InGaZnO4 (amorphous), Zn atom (with a share of the trapped electrons; neighbours O at 1.94, 2.00 and 2.36 Å; nearest metal Ga at 2.42 Å; 1.54 Å from the defect) at an O vacancy (charge 0; the missing O was bonded to 1 Ga and 3 Zn; nearest metals Ga at 1.5 Å, Zn at 1.5 Å, Zn at 2.6 Å, Zn at 2.7 Å and Ga at 3.6 Å) by DFT (r2SCAN) (remark: such values missed their lab check; a learned potential made the glass) -> ⁶⁷Zn quadrupole coupling constant (C_Q) 26.3 MHz, EFG asymmetry parameter η 0.45
amorphous SiO2 with 4.1×10¹⁴ OH/cm², reaction OH* + BuPO3H2 → O2P(OH)Bu* + H2O (BuPO3H2 = butylphosphonic acid), 1.45 nm² surface unit cell, gas-phase pressure of 10 Pa by transition-state theory on rev-vdW-DF2//r²SCAN+rVV10 (remark: this method missed its lab check on sticking probabilities; one patch of a glass that a learned potential made; the slab has a lower form) -> Arrhenius activation energy at 250 °C, relative to the adsorbed state 1.01 eV, lg(k/s⁻¹) for the reaction starting from the adsorbed state, 250 °C 2.4, log10 of the backward rate constant (s⁻¹) at 250 °C 4.7, base-10 logarithm of the reactive sticking coefficient, 250 °C -4.4